1. AlBiO3, (001) slab, ~10 Å thick, indexed on the ordered crystal's axes, outermost Bi replaced by La: HSE06 electron affinity 2.00 eV